{"compound": "NdAlO3(11-20)/Si(110), lattice match 2", "method": "r2SCAN+rVV10 with HSE06 band edges", "remark": "4f levels left out", "valence band offset of NdAlO3 with respect to Si [eV]": -3.90, "conduction band offset of NdAlO3 with respect to Si [eV]": 0.657}
{"compound": "AlP(110)/ZnSnF6(01-12)", "method": "r2SCAN+rVV10 with HSE06 band edges", "valence band offset of AlP with respect to ZnSnF6 [eV]": 4.33, "conduction band offset of AlP with respect to ZnSnF6 [eV]": 0.272}
{"compound": "CaCrO4(110)/Cu2O(111)", "method": "r2SCAN+rVV10 with HSE06 band edges", "valence band offset of CaCrO4 with respect to Cu2O [eV]": -2.45, "conduction band offset of CaCrO4 with respect to Cu2O [eV]": -0.843}
{"compound": "C2/c YNbO4(010) on P42/mnm MgF2(100)", "method": "r2SCAN+rVV10 with HSE06 band edges", "valence band offset of YNbO4 with respect to MgF2 [eV]": 2.08, "conduction band offset of YNbO4 with respect to MgF2 [eV]": -2.37}
{"compound": "Sr2PdO3(001)/Ag3PSe4(010)", "method": "r2SCAN+rVV10 with HSE06 band edges", "valence band offset of Sr2PdO3 with respect to Ag3PSe4 [eV]": 0.480, "conduction band offset of Sr2PdO3 with respect to Ag3PSe4 [eV]": 1.18}
{"compound": "cubic ZrO2(110)/KI(100), lattice match 2", "method": "r2SCAN+rVV10 with HSE06 band edges", "valence band offset of ZrO2 with respect to KI [eV]": -1.13, "conduction band offset of ZrO2 with respect to KI [eV]": -0.850}
{"compound": "TiS2(0001)/SiO2(101) [P4_12_12]", "method": "r2SCAN+rVV10 with HSE06 band edges", "valence band offset of TiS2 with respect to SiO2 [eV]": 4.58, "conduction band offset of TiS2 with respect to SiO2 [eV]": -2.36}
{"compound": "ScN(100)/Na3OCl(100)", "method": "r2SCAN+rVV10 with HSE06 band edges", "valence band offset of ScN with respect to Na3OCl [eV]": 3.00, "conduction band offset of ScN with respect to Na3OCl [eV]": 0.258}